Computed values

α-cristobalite SiO2(101) with 4.9 single silanols per nm², reaction O-SiH2(SiH3)* + H2O → O-SiH2(OH)* + SiH4 (co-reactant's ligand exchange; following O-H* + Si3H8 → O-SiH2(SiH3)* + SiH4; the grafted Si is bonded to one O of the surface), 1.63 nm² cell | HSE06-D3(BJ)//r2SCAN+rVV10 with a CCSD(T) cluster correction (remark: r2SCAN+rVV10 missed its lab check on barriers) | energy barrier relative to the adsorbed reactants: 1.73 eV | energy of the activated complex with the isolated reactants taken as zero: 1.02 eV | reverse energy barrier from the product state before desorption: 2.77 eV
clean InAs(001)-β2(2×4), reaction Ga(C2H5)3(g) → Ga(C2H5)2* + C2H5* (dissociative adsorption) at the two atoms of one dimer (bare As and bare As), the dimer is a top one, 2.96 nm² cell | r2SCAN+rVV10 (remark: this method missed its lab check on barriers) | activation barrier relative to the adsorbed state: 1.14 eV | ΔE‡ measured from the infinitely separated reactants: 0.12 eV | reverse reaction barrier: 1.87 eV | energetic span of the reaction path (largest rise from any state to a later one): 1.14 eV
bare TiO2(110) (rutile), reaction H2 → H* + H* (dissociative adsorption), cell cross-section 1.15 nm² parallel to the surface | rev-vdW-DF2//r2SCAN+rVV10 (remark: r2SCAN+rVV10 missed its lab check on barriers; sensitive to the slab's thickness) | activation barrier relative to the adsorbed state: 0.83 eV | ΔE‡ measured from the infinitely separated reactants: 0.68 eV | energetic span of the reaction path (largest rise from any state to a later one): 0.83 eV
Ge(100)-(2×1), with one H on each dimer atom, etch step (*Ge)2(*GeH)GeH + NF2(g) → (*Ge)2(*GeH)Ge• + NHF2(g) (NF2• taking H), 1.28 nm² cell | r2SCAN+rVV10 (remark: this method missed its lab check on barriers; semilocal DFT tends to lower or remove radicals' barriers) | activation barrier relative to the adsorbed reactants: 0.27 eV | transition-state energy minus the sum of the isolated reactant energies: 0.11 eV | backward activation energy E_a,b (adsorbed products as reference): 0.47 eV | effective activation energy E_a,eff (largest rise from any state to any subsequent state, desorption included): 0.28 eV
bare GaP(110), etch step CF4(g) → CF3 (near the surface, with no covalent bond to it) + F (on 1 Ga) (CF4 breaking its C-F bond), 1.25 nm² cell | HSE06-D3(BJ)//r2SCAN+rVV10 (remark: not checked against measurements; a spin crossing wasn't calculated) | activation barrier relative to the adsorbed state: 2.45 eV | relative energy of the transition state, with the separated reactants as zero: 2.27 eV | effective barrier, defined as the largest rise from any state to a later state: 2.45 eV
β-Si3N4(0001) (NH2: 6.0/nm², NH: 6.0/nm²), reaction N-H* + Al(OMe)3 → N-Al(OMe)2* + MeOH (first ligand exchange), calculated in a cell of 1.50 square nanometers | rev-vdW-DF2//r2SCAN+rVV10 (remark: r2SCAN+rVV10 missed its lab check on barriers; a higher saddle may lie on the way; a lower path may exist) | energy barrier relative to the adsorbed reactants: 1.47 eV | energy of the activated complex with the isolated reactants taken as zero: -0.46 eV | reverse energy barrier from the product state before desorption: 0.65 eV
clean Ge(001)-(2×1), reaction SiH2Cl2(g) → SiHCl2* + H* (dissociative adsorption; SiHCl2 goes to the Ge atom and H to the Ga atom) at the two atoms of one dimer (bare Ge and bare Ga), cell cross-section 2.56 nm² parallel to the surface | r2SCAN+rVV10 (remark: this method missed its lab check on barriers; a lower path may exist) | activation barrier relative to the adsorbed state: 0.75 eV | ΔE‡ measured from the infinitely separated reactants: 0.18 eV | reverse reaction barrier: 1.32 eV | energetic span of the reaction path (largest rise from any state to a later one): 0.75 eV
otherwise clean AlN(10-10), reaction OH* → O* + H* (decomposition of an adsorbed fragment; the group's H moves to a surface N atom that is three or more bonds from its site, and its O atom bonds to a surface Al atom that is two bonds from its site) at two bonded surface atoms (Al-OH and N-H), calculated in a cell of 1.23 square nanometers | RPBE//r2SCAN+rVV10 (remark: r2SCAN+rVV10 missed its lab check on barriers) | reaction barrier: 1.29 eV | reverse barrier height: 1.14 eV